compound	symmetry	case	method	result
Hf2ZrSnS7Te	Pm	2 + 2 superlattice	r2SCAN+D3(BJ)	mean Zr–neighbor distance (6 nearest neighbors) 2.593 Å; mean Sn–neighbor distance (6 nearest neighbors) 2.612 Å
monoclinic S1 Se6 Te1 Ti2 Zr2	Pm	1/1 superlattice	r2SCAN+D3(BJ)	mean Zr–neighbor distance (6 nearest neighbors) 2.715 Å; mean Ti–neighbor distance (6 nearest neighbors) 2.556 Å